Computed values

Compound  Space group  Theory  Color coordinate L*  Redness (a*)  Color parameter b*  Metric chroma C*_ab
Ti5MnCo4  P4/mmm  DFT-r2SCAN  77  1  -4  4
AgZn3Ga4  C2/m  DFT-r2SCAN  94  -1  -1  2